Computed values

compound  case  functional  remark  shortest adsorbate–surface H–Zn distance [Å]  largest B-H bond length change upon adsorption [Å]
B2H6/wurtzite ZnO(10-10) adsorption system, fluorinated surface with 11.9 fluorine atoms/nm²  intact molecule, surface coverage 0.75 nm^-2  r2SCAN+rVV10  the surface is metastable, as it has a lower form; at best metastable, as a reacted form is lower in r2SCAN+rVV10  2.21  0.018